vacuum-separated HfO2 (001) slab containing 6 cation planes and constructed from the tetragonal structure (space group P42/nmc), indexed on a 3.6 × 3.6 × 5.2 Å cell, at -1.5% biaxial strain, bare by r2SCAN+rVV10 (remark: not checked against measurements) -> specific surface energy (mean of both faces, relative to the equally strained crystal) 1.7 J/m2, energy difference ΔE relative to the undeformed monoclinic (P21/c) bulk crystal 605.5 meV per cation, energy of the corresponding bulk at the same strain with respect to unstrained monoclinic (P21/c) bulk 158.0 meV per cation, abs(E_vac(top face) − E_vac(bottom face)) 0.00 eV
freestanding (100)-oriented cubic Fm-3m ZrO2 thin film with a thickness of 6 cation layers, bare, held to its symmetry by HSE06 on r2SCAN+rVV10 geometries (remark: not checked against measurements; keeps its phase only while its symmetry is held) -> specific surface energy (mean of both faces) 2.3 J/m2, energy with respect to the bulk monoclinic (P21/c) phase 780.6 meV per cation, abs(E_vac(top face) − E_vac(bottom face)) 0.00 eV
M-phase (P21/c) Hf0.5Zr0.5O2 (-111) film with 5 layers of metal ions and vacuum on both sides, Hf and Zr in alternate planes, in-plane lattice relaxed, with areas as cut, bare by r2SCAN on r2SCAN+rVV10 geometries (remark: not checked against measurements) -> specific surface energy (mean of both faces) 1.2 J/m2, energy with respect to the bulk monoclinic (P21/c) phase 324.0 meV per cation, abs(E_vac(top face) − E_vac(bottom face)) 0.02 eV
freestanding rutile-type TiO2 (P42/mnm) nanosheet with (110) faces and a thickness of 4 cation layers, 2×1 cell, with 1 NH3 taken up on each face per 38 Å² cell by PBEsol on r2SCAN+rVV10 geometries (remark: not checked against measurements) -> specific surface energy (mean of both faces, relative to the crystal and free NH3 at 0 K) 0.1 J/m2, integral adsorption energy per NH3, starting from the uncovered film (negative for exothermic uptake) -1.018 eV